compound; symmetry; functional; result
HgGaAlS₃Se; P1, #1; r2SCAN meta-GGA; hole mass (harmonic mean over directions) 0.481 m_e
K₆OPo₂; P-3m1, #164; r2SCAN+D3(BJ)-ATM; hole mass (harmonic mean over directions) 0.942 m_e
Cu₂CdSiS₂Se₂; Fmm2, #42; DFT (PBEsol); "hole mass (harmonic mean over directions) 0.386 m_e; shear modulus (Hill average) 27.69 GPa; Young's modulus (Hill average) 74.17 GPa; Poisson's ratio (Hill average) 0.339; longitudinal speed of sound in a polycrystal 4.757 km/s"
AuInSTe; Cc, #9; r2SCAN+SOC; hole mass (harmonic mean over directions) 0.915 m_e